Calculated properties

wurtzite AlN, Na dopant on an Al site (Na$_{Al}$), charge +2, spin 1, about C3v symmetry, nucleus: Al with 4 N at 1.86 to 1.89 Å, 1.89 Å from the atom with the most spin, mean of 6 alike by r2SCAN on HSE06 geometries (remark: the ground state is unsure; may be spin-contaminated) => ²⁷Al nuclear quadrupole coupling constant (NQCC) 4.22 MHz, N↑ − N↓ in the atom's Voronoi cell -0.004 electrons
theta-Al$_2$O$_3$, oxygen divacancy (V$_{O}$–V$_{O}$), charge -1, spin 1/2, on the O site with 3 Al at a mean 1.83 Å and the O site with 3 Al at a mean 1.79 Å, about C1 symmetry, nucleus: Al with 6 O at 1.84 to 2.04 Å, 5.28 Å from the atom with the most spin by HSE06 => ²⁷Al nuclear quadrupole coupling constant (NQCC) 3.44 MHz, EFG asymmetry (V$_{xx}$ − V$_{yy}$)/V$_{zz}$ 0.27, N↑ − N↓ in the atom's Voronoi cell 0.006 electrons, s contribution to the site's PAW-sphere spin magnetisation 0.005 electrons, local p-channel spin population (PAW-sphere projection) 0.002 electrons